Calculated properties

Compound & Symmetry & Case & Functional & Remark & Result & expt. \\
\hline
Au2MnRhS4 & P2 & 1 + 1 superlattice & PBEsol & - & volume 17.3 Å³ per atom & - \\
BaAg$_{2}$ZnGe & Imm2 & - & r2SCAN+SOC & - & volume 23.2 Å³ per atom & - \\
Cu$_{6}$TiIn & P2$_{1}$/m & 2 + 2 superlattice & HISS & - & calculated band gap 0.00 eV & - \\
IrGe & Pnma & - & PBEsol & - & calculated band gap 0.00 eV & band gap = 0 eV (B13, MnP type, a metal, no gap) \\
Ta2Mo3W3 & Pmmn & 2 + 2 superlattice & r²SCAN & - & density 15.30 g/cm³; mean distance to the nearest neighbour 2.745 Å; lattice constant a 4.512 Å; lattice constant b 9.042 Å; lattice constant c 6.389 Å; mean distance from W to its 8 nearest neighbours 2.764 Å & - \\
MgZnC$_{3}$ & P2/m & 1 + 1 superlattice & LDA & doubtful: it includes the strain energy of another functional's geometry & formation energy 0.44 eV per atom & - \\
Ag$_{2}$CuNiIn$_{4}$ & P-6m2 & 2 + 2 superlattice & SOGGA & - & formation energy 0.06 eV per atom & - \\
SrH$_{2}$S$_{2}$ & - & nanosheet, two layers, parallel, H over Sr & r2SCAN+rVV10 & - & electron affinity 1.26 eV & - \\